Q: What does OFR2 give for Ag2HgSnSeSTe2 [Cm, monoclinic] (remark: doubtful: it includes the strain energy of another functional's geometry)?
A: The energy of mixing ΔE_mix (reference states: Ag2HgSnSe2Te2 and Ag2HgSnS2Te2, both in space group Fmm2) is -1.167 meV per atom.